Calculations on MgZnSe₂ (P3m1) (at 4.5 GPa) with PBEsol yield a lowest optical phonon at the zone centre (negative if imaginary) of 41.77 cm⁻¹, a mean lattice thermal conductivity at 300 K of 6.829 W/(m K), a lattice thermal conductivity across the c axis at 300 K of 7.340 W/(m K), a lattice thermal conductivity along the c axis at 300 K of 5.809 W/(m K) and a mean lattice thermal conductivity at 300 K with a single isotope of each element of 7.060 W/(m K).
With PET-MAD-S 1.6+D3(BJ) (machine-learned potential), we obtain for Sc₂CF₂ (R-3m) a bulk modulus of 67 GPa.
With TASK, we obtain for chalcopyrite ZnSiAs2 (I-42d) a theoretical smallest direct gap of 1.956 eV. In the lab, it shows a smallest direct gap of 2.13 eV (chalcopyrite, 300 K, A transition, pseudodirect material).
With r²SCAN, we obtain for Sr2Cr3As2O2 (I-4m2) (at 12 GPa) (remark: without LO-TO splitting) a highest zone-center phonon of 532 cm-1.
With LDA, we obtain for CaSnF6 (Fm-3m) (at 4 GPa) a theoretical band gap of 5.8 eV.
Calculations on MgCdTe₂ (Amm2) with r²SCAN yield a formation energy of -0.7 eV/atom.
With LDA, we obtain for K₂SnTeO₆ (R3) (remark: doubtful: it includes the strain energy of another functional's geometry) a formation energy of -1.9 eV/atom.
Calculations on PdAl₂ (Fm-3m) with PBEsol yield an elastic constant C44 of 40.46 GPa, a Poisson's ratio (Hill average) of 0.361, a longitudinal speed of sound in a polycrystal of 5.687 km/s, a transverse speed of sound in a polycrystal of 2.651 km/s and an elastic Debye temperature of 345.5 K.
Calculations on HgCd₃O₄ (Pmmm) (-1.5% uniaxial strain along [010]) with r²SCAN yield a volume of 13 Å³/atom.
Calculations on mercury difluoride (Pnma) with PET-MAD-S 1.6 (machine-learned potential) yield a lowest optical phonon at the zone centre (negative if imaginary) of 40.66 cm⁻¹.
Calculations on CuCo₂Ni₂ (C2/m) with MACE-MPA-0 (machine-learned potential) yield a volume of 11 Å³/atom.
With PBEsol, we obtain for BaSr₂CaSe₂S₂ (P2/m) a bulk modulus of 48 GPa.